Computed values

Pt substituting for Hf in amorphous Hf41Si11N48 (averaged over sites) was studied in PBEsol on r2SCAN geometries (remark: not checked against measurements; a learned potential made the glass; some hops differ from the host atom's; some hops don't start from their lowest state; some hops end in hardly any well; sites were chosen for an easy hop of the host's atom), where its excess activation energy of vacancy-mediated hopping over Hf's own (hop barrier difference less vacancy binding) equals -0.07 eV.